{"formula": "Cu3Mg(OH)6Cl2", "sg": "No. 164", "xc": "vdW-DF-cx", "spin moment of Cu [μB]": 0.63}